Calculated properties

Compound; Symmetry; Case; expt.; Method; Result
As2CsKMg2; No. 99; -; -; PET-OMat-S+D3(BJ) (machine-learned potential); lowest Γ-point phonon frequency excluding acoustic modes (imaginary reported as negative) 69.00 1/cm
chalcopyrite AlCuS2; -; +3% uniaxial strain along [001], other dimensions held; unstrained AlCuS2 (I-42d): band gap 3.45 eV; HSE06; computed Eg 3.0 eV